First-principles data

Crystal, Symmetry, Functional, Isotropic aggregate V_P [km/s], Transverse wave speed c_T in a polycrystalline solid [km/s], Elastic-constant Debye temperature T_D [K]
V₆PtAl, #200, PET-MAD-S 1.6 (machine-learned potential), 5.884, 3.057, 425.6
BaSrCa₂Au₄Zn₄, #12, DFT-r2SCAN, 3.021, 1.331, 155.1
In₆AsP₂Sb₃, #12, DFT-r2SCAN, 3.826, 1.926, 220.7
HfAuCu₄, #216, PET-OMat-S (machine-learned potential), 4.373, 2.390, 330.2
Mg4AsPN6, Cm, DFT-r2SCAN, 8.712, 4.901, 722.4
MgY₂Zn, #225, MACE-MPA-0 (machine-learned potential), 4.263, 2.471, 279.0
Pt₃SiGe, #63, DFT-PBEsol, 4.388, 1.985, 267.4
LiPd₂H, #227, optB88-vdW, 3.783, 1.204, 163.5